First-principles data

When Re impurity in intermetallic RhAl in No. 221 (rich limits set by the pure elements or spontaneous vacancies, ignoring other compounds) is calculated with PBEsol on r2SCAN geometries (remark: the same calculation in r2SCAN missed its lab check), the equilibrium Ea for Rh-vacancy-assisted diffusion from the ground-state site, Rh-rich is 6.44 eV, the equilibrium Ea for Al-vacancy-assisted diffusion from the ground-state site, Rh-rich is 3.79 eV, the equilibrium Ea for Rh-vacancy-assisted diffusion from the ground-state site, Al-rich is 4.50 eV and the equilibrium Ea for Al-vacancy-assisted diffusion from the ground-state site, Al-rich is 9.60 eV.